Simulation summary

- SnZnSeTe [Pm, monoclinic]: rVV10 ρ_calc 5.382 g/cc, nearest-neighbor distance averaged over all atoms 2.782 Å, length of lattice vector a 4.410 Å, length of lattice vector b 4.393 Å, lattice parameter c 12.46 Å, ∠(a, c) of the conventional cell 92.61 deg